Computed values

According to r2SCAN meta-GGA, zinc-blende ZnS [F-43m] has an average electronic part of the relative permittivity of 5.432. When it is measured, the electronic permittivity is 5.13 (cubic).
According to MACE-MPA-0+D3(BJ) (machine-learned potential), a (010)-oriented surface of sinoite (disilicon dinitride oxide) (film thickness 8.3 Å) has a specific surface energy of 2.24 J/m².